ordered ZnSe$_{0.5}$Te$_{0.5}$ (Pmc2$_1$) / DFT (r2SCAN) / heat of formation -0.68 eV/atom
ordered BeSnP$_{0.5}$As$_{1.5}$ (C2) / DFT (PBEsol) / heat of formation -0.18 eV/atom
ordered Ga$_{0.75}$Al$_{0.25}$Sb$_{0.5}$As$_{0.5}$ (Pm) / PET-OMat-S (machine-learned potential) / heat of formation -0.23 eV/atom
Mg3SnS4 (P4/mmm) / DFT (PBEsol) / heat of formation -1.16 eV/atom
AgInSeTe (P1) / BEEF-vdW / heat of formation -0.24 eV/atom
BeSeTeZn (Pmc2$_1$) / PBEsol+D3(BJ) (remark: doubtful: it includes the strain energy of another functional's geometry) / heat of formation -0.43 eV/atom
Cl$_2$NbSe$_2$ (C2/m) / optB88-vdW / heat of formation -1.08 eV/atom
LaPb$_2$S$_3$ (P$\bar{3}$m1) / PET-OMat-S (machine-learned potential) / heat of formation -1.04 eV/atom
ordered Ga$_2$Sb$_{0.5}$As$_{0.5}$Bi (I$\bar{4}$) / DFT (PBEsol) / heat of formation -0.06 eV/atom
Al$_4$MgY (P$\bar{3}$m1) / PET-OMat-S (machine-learned potential) / heat of formation -0.29 eV/atom
AlHfPd$_2$ (P4/mmm) / DFT (PBEsol) / heat of formation -0.79 eV/atom
CdZn3O4 (P-4m2) / rev-vdW-DF2 / heat of formation -1.45 eV/atom